Computed values

## zircon-type PaSiO<sub>4</sub>
r2SCAN results
formation energy: -3.41 eV per atom

## Sn<sub>2</sub>SrAs<sub>2</sub> (space group R-3m, no. 166)
r2SCAN+rVV10 results
formation energy: -0.60 eV per atom

## ScBF<sub>6</sub> (space group I-4, no. 82)
r2SCAN results
formation energy: -3.58 eV per atom

## VMnNaO<sub>4</sub> (space group Cc, no. 9)
r2SCAN+U results
formation energy: -2.31 eV per atom

## Ta2IrB2 (space group Pnnm), no spin
PBE results
formation energy: -0.72 eV per atom

## α-SnSe
r2SCAN results
formation energy: -0.43 eV per atom
experiment: formation enthalpy -88.7 kJ/mol (298.15 K)

## CdP<sub>2</sub> (space group I4<sub>1</sub>22, no. 98)
PBE results
formation energy: -0.14 eV per atom

## CrCs<sub>4</sub>SiP<sub>4</sub> (space group P2/m, no. 10)
r2SCAN+rVV10 results
formation energy: -0.57 eV per atom

## Np<sub>2</sub>MnO<sub>6</sub> (space group Immm, no. 71)
r2SCAN+U results
formation energy: -3.06 eV per atom

## NaFeC<sub>2</sub>N<sub>4</sub> (space group Pnnm, no. 58)
r2SCAN results
formation energy: -0.17 eV per atom

## Mn(SeO3)2 (space group P21/c)
r2SCAN results
formation energy: -1.20 eV per atom

## Pt<sub>2</sub>ZrMg (space group P4/mmm, no. 123)
r2SCAN results
formation energy: -0.98 eV per atom

## ZnBaO<sub>2</sub> (space group P4/mmm, no. 123)
r2SCAN results
formation energy: -2.04 eV per atom

## BaMgI4 (space group I-42m)
r2SCAN+rVV10 results
formation energy: -1.58 eV per atom

## ThO<sub>2</sub> (space group P4/nmm, no. 129)
HSE06 results
formation energy: -3.80 eV per atom
experiment: ThO2 (fluorite, Fm-3m): formation enthalpy -292 kcal/mol

## PbF<sub>4</sub> (space group I4/mmm, no. 139)
HSE06 results
formation energy: -1.89 eV per atom
experiment: formation enthalpy -225.1 kcal/mol (single crystal, 298 K)

## Ga<sub>2</sub>MgTe<sub>4</sub> (space group I-4, no. 82)
PBE results
formation energy: -0.49 eV per atom

## Cs2CoO3 (space group P21/m)
r2SCAN+U results
formation energy: -1.37 eV per atom

## PbNa<sub>2</sub>P<sub>4</sub>O<sub>12</sub> (space group I4/mcm, no. 140)
r2SCAN results
formation energy: -2.29 eV per atom

## CuSO4 (space group C2/c)
r2SCANh results
formation energy: -1.27 eV per atom
experiment: CuSO4 (orthorhombic, Pnma): formation enthalpy -769.9 kJ/mol (298 K)

## GaAuHf (space group F-43m, no. 216)
HSE06 results
formation energy: -0.56 eV per atom

## Cr<sub>2</sub>MgO<sub>4</sub> (space group P2/m, no. 10)
r2SCAN+U results
formation energy: -2.50 eV per atom
experiment: Cr2MgO4 (Fd-3m): formation enthalpy -1778 kJ/mol (298 K)

## Bi<sub>2</sub>Ac<sub>3</sub>Sb (space group I4/mmm, no. 139)
r2SCAN results
formation energy: -1.37 eV per atom

## OsRe (space group P-6m2, no. 187)
PBE results
formation energy: -0.08 eV per atom